Simulation summary

Y2O3 in R-3c, #167 / HSE / magnetization M 0.00 μB/atom
Ti47CoGe48 in Pm, #6 / r²SCAN / volume per atom 15.9 Å³ per atom
Sc2InO in Cmcm, #63 / r²SCAN+rVV10 / volume per atom 17.3 Å³ per atom
Ag12Hg6SnGe6S23 in P1 / r²SCANh / calculated band gap 1.52 eV
K3TlNbO3F3 in R3c, #161 / r²SCAN+rVV10 / formation energy from the elements -2.60 eV/atom
Sc6Ge5Se18 in P-3m1 / r²SCAN+rVV10 (remark: the magnetic order is undecided) / maximum on-site magnetic moment 0.06 Bohr magnetons / volume magnetization μ0M 0.02 T / magnitude of the spin polarisation of the Fermi-level density of states 23 % / magnetic energy difference ΔE = E_other − EFM (lowest-energy other order) 1 meV per magnetic atom
Gd8V7O24 in P-1, #2 / r²SCAN / formation energy from the elements -3.26 eV/atom
(CH4)(S8) in P4/n, #85 / HSE / calculated band gap 3.33 eV
SnIrBr5 in P21 / r²SCAN / magnetization M 0.00 μB/atom
Sc5NSe5 in C2/m / GGA-PBEsol / K0 81 GPa
GaAl3Sb3As(120) surface in Pmn21, #31 / r²SCAN+rVV10 / surface energy γ 0.71 J m⁻²
Nd7B8C8Te2SeS2 in P1, #1 / r²SCAN+rVV10 / degree of elongation of the equilibrium particle shape 1.01 / flatness of the Wulff construction 3.52 / percentage area of the main crystallographic form in the equilibrium habit 58 % / weighted surface energy of the Wulff shape 0.80 J m⁻² / formation energy ΔEf for a 5 nm crystallite -0.822 eV/atom / Wulff crystal sphericity 0.71
Mn(SO4)2 in P-3, #147 / r²SCAN+U+rVV10 / calculated smallest valence-to-conduction band separation at the same k-point 1.66 eV
NaGaTe2 in I-42d / r²SCAN / mass density 4.26 g/cc / ΔE vs. competing phases 5 meV/atom / atomisation energy per atom 2.83 eV/atom
Sr2Pt2Al in Ibam, #72 / r²SCAN / volume per atom 26.7 Å³ per atom
LuB2C2 in Pbam, #55 / r²SCAN, harmonic / softest optical mode frequency at the Γ point (r2SCAN, negative for an unstable mode) 100 1/cm / highest q = 0 phonon frequency from the analytic part of the r2SCAN dynamical matrix 1201 1/cm / lowest cell-doubling phonon frequency (r2SCAN, negative if imaginary) 59 1/cm / r2SCAN most negative phonon frequency (0 if no imaginary modes) 0 1/cm / r²SCAN maximum phonon frequency ω_max 1201 1/cm / mean phonon wavenumber at the r²SCAN level 600 1/cm